DFT results

At the HSE06 level, the (11-20) surface of HfTi2C2N in P3m1 (6.2 Å film) shows a density of states within about 0.2 eV of the Fermi level of 0.398 states/eV per atom.
According to LDA, Sc substituting for La in LaMnF5 in C2/c (1 in 4) (remark: not the ground state) has a net spin moment of the cell of 20 μB and a largest spin moment on one atom of 4.860 μB.
At the r2SCAN level, a neutral vacant Se site (site 3 of 3) in Pt3TeS2Se3 in No. 156 (36-atom cell) shows a density of states within about 0.4 eV of the Fermi level of 0.266 states/eV per atom.
At the r2SCAN+D3(BJ)-ATM level, substitutional Zr on the W site (next to 2 Mo, 1 Nb and 5 W) in MoW4Nb in No. 12 (1 in 24) (remark: doubtful) shows a density of states within about 0.4 eV of the Fermi level of 0.438 states/eV per atom.
According to PBEsol, Al4Ru5Nb in No. 123 has an energy of formation of -0.60 eV/atom.
According to HSE06@PBE, a nanosheet of BiSbTe2Se has an electron affinity of 4.49 eV.
According to PBEsol, a (100)-cut slab of Mg2BaGe2 (about 9 Å thick, with Al for the outermost Mg) has a work function of 3.32 eV.
According to PET-MAD-S 1.6 (machine-learned potential), W2AgScO8 in No. 119 has a volume of 13.8 Å³/atom.